{"formula": "orthorhombic ZrTiH2", "sg": "#47", "xc": "PBE", "DOS near EF (about ±0.4 eV) [states/eV per atom]": 0.607}